First-principles data

## Rb₂H₇P₃O₉ [P-1], valence-band holes
r2SCAN + SOC results
remark: The holes are so heavy that they may hop rather than move in bands, which the calculation assumes
highest power factor over relaxation time (600 K): 2.9 ×10¹⁰ W/(m K² s)

## 14H-SiC [P3m1], electrons
HSE06 + SOC results
highest power factor over relaxation time (with a coefficient of at least 100 microvolt per K, 300 K): 6.5 ×10¹⁰ W/(m K² s)

## ordered ZnTe₀.₈Se₀.₂ [P3m1], valence-band holes
HSE06 + SOC results
highest power factor over relaxation time (300 K): 2.4 ×10¹⁰ W/(m K² s)
highest power factor over relaxation time (600 K): 8.1 ×10¹⁰ W/(m K² s)
highest power factor over relaxation time (900 K): 17 ×10¹⁰ W/(m K² s)

## Mg₃V₂O₈ [Cmce], electron transport
r2SCAN + SOC results
remark: The electrons are so heavy that they may hop rather than move in bands, which the calculation assumes
highest power factor over relaxation time (300 K): 11 ×10¹⁰ W/(m K² s)
highest power factor over relaxation time (600 K): 12 ×10¹⁰ W/(m K² s)
highest power factor over relaxation time (900 K): 11 ×10¹⁰ W/(m K² s)

## grumiplucite (Bi₂HgS₄), valence-band holes
HSE06 + SOC results
highest power factor over relaxation time (300 K): 12 ×10¹⁰ W/(m K² s)

## tsumoite (BiTe), valence-band holes
r2SCAN + SOC results
remark: The undoped crystal's own electrons and holes change the coefficient by 10 μV/K or more up to 10²⁰ per cm³ at 300 K, up to 10²⁰ at 600 K and up to 10²⁰ at 900 K, and the second set's often at heavier doping and lower temperature too. Those values, of which some even have their sign reversed, hang on the overlap, and on giving electrons and holes the same relaxation time. r2SCAN can close a real gap. HSE06 gives these bands no gap
highest power factor over relaxation time (300 K): 5.5 ×10¹⁰ W/(m K² s)
highest power factor over relaxation time (600 K): 3.9 ×10¹⁰ W/(m K² s)
highest power factor over relaxation time (900 K): 2.7 ×10¹⁰ W/(m K² s)

## ScOCl [Pmmn], electron transport
HSE06 + SOC results
highest power factor over relaxation time (300 K): 24 ×10¹⁰ W/(m K² s)
highest power factor over relaxation time (600 K): 47 ×10¹⁰ W/(m K² s)
highest power factor over relaxation time (900 K): 56 ×10¹⁰ W/(m K² s)

## WMo₂Se₂S₄ [P3m1], valence-band holes
r2SCAN + SOC results
remark: The undoped crystal's own electrons and holes change the coefficient by 10 μV/K or more up to 10¹⁹ per cm³ at 900 K, and the second set's often at heavier doping and lower temperature too. Those values hang on the gap, and on giving electrons and holes the same relaxation time. r2SCAN usually makes a gap too narrow. HSE06 gives these bands a gap of 1.08 eV
highest power factor over relaxation time (300 K): 5.4 ×10¹⁰ W/(m K² s)
highest power factor over relaxation time (600 K): 15 ×10¹⁰ W/(m K² s)
highest power factor over relaxation time (900 K): 26 ×10¹⁰ W/(m K² s)

## In4Se3 [Pnnm], electrons
r2SCAN + SOC results
remark: The undoped crystal's own electrons and holes change the coefficient by 10 μV/K or more up to 10¹⁸ per cm³ at 600 K and up to 10¹⁹ at 900 K, and the second set's often at heavier doping and lower temperature too. Those values hang on the gap, and on giving electrons and holes the same relaxation time. r2SCAN usually makes a gap too narrow. HSE06 gives these bands a gap of 0.59 eV
highest power factor over relaxation time (with a coefficient of at least 100 microvolt per K, 900 K): 34 ×10¹⁰ W/(m K² s)

## YSi₃N₅ [P2₁2₁2₁], valence-band holes
HSE06 + SOC results
highest power factor over relaxation time (600 K): 14 ×10¹⁰ W/(m K² s)
highest power factor over relaxation time (900 K): 15 ×10¹⁰ W/(m K² s)

## Bi₂In₂Se₅ [P-3m1], electron transport
r2SCAN + SOC results
remark: The undoped crystal's own electrons and holes change the coefficient by 10 μV/K or more up to 10²¹ per cm³ at 300 K, up to 10²¹ at 600 K and up to 10²¹ at 900 K, and the second set's often at heavier doping and lower temperature too. Those values, of which some even have their sign reversed, hang on the overlap, and on giving electrons and holes the same relaxation time. r2SCAN can close a real gap. HSE06 gives these bands no gap
highest power factor over relaxation time (300 K): 4.4 ×10¹⁰ W/(m K² s)
highest power factor over relaxation time (600 K): 9.8 ×10¹⁰ W/(m K² s)

## In2O3 [Pbca], holes
HSE06 + SOC results
remark: The holes are so heavy that they may hop rather than move in bands, which the calculation assumes
highest power factor over relaxation time (300 K): 25 ×10¹⁰ W/(m K² s)

## TeSe₂ [R-3m], electron transport
HSE06 + SOC results
highest power factor over relaxation time (300 K): 3.4 ×10¹⁰ W/(m K² s)
highest power factor over relaxation time (600 K): 15 ×10¹⁰ W/(m K² s)

## ReP3 [Pnma], holes
HSE06 + SOC results
highest power factor over relaxation time (with a coefficient of at least 100 microvolt per K, 600 K): 9.9 ×10¹⁰ W/(m K² s)

## Cu3Ta7O19 [P63/m], electrons
r2SCAN + SOC results
highest power factor over relaxation time (300 K): 12 ×10¹⁰ W/(m K² s)
highest power factor over relaxation time (600 K): 21 ×10¹⁰ W/(m K² s)
highest power factor over relaxation time (900 K): 25 ×10¹⁰ W/(m K² s)

## Rb₂PbO₃ [Cmc2₁], valence-band holes
HSE06 + SOC results
highest power factor over relaxation time (300 K): 20 ×10¹⁰ W/(m K² s)
highest power factor over relaxation time (600 K): 21 ×10¹⁰ W/(m K² s)
highest power factor over relaxation time (900 K): 21 ×10¹⁰ W/(m K² s)